Task: estimate the TASK result for a 2D form of Mo2S2SeTe (C2/m) (layer number N = 1).
Answer: electron effective mass 0.54 m0